DFT results

Task: estimate the r2SCAN result for Mg3ZrIr4 (space group Im-3m).
Answer: wavelength (dip in reflectance) 750 nm and reflectance (dip in reflectance) 46 %

Q: What does r2SCAN give for Ca2Mg3Au2Al (space group Cm)?
A: The permittivity at 633 nm (ε1) is -8.2 and the permittivity at 633 nm (ε2) is 14.

Q: What does r2SCAN give for Rh6InGa5 (space group Cmmm)?
A: The mean Bader basin volume (Rh) is 16.6 Å³, the mean Bader basin volume (In) is 13.4 Å³ and the mean Bader basin volume (Ga) is 11.1 Å³.

Q: What does r2SCAN give for La$_{6}$FeSn$_{2}$ (space group P$\bar{6}$2m, #189)?
A: The field gradient Vzz (Fe) is -5.05 ×10²¹ V/m², the field gradient's asymmetry (Fe) is 0.10, the field gradient Vzz (Sn) is -0.73 ×10²¹ V/m² and the field gradient's asymmetry (Sn) is 0.49.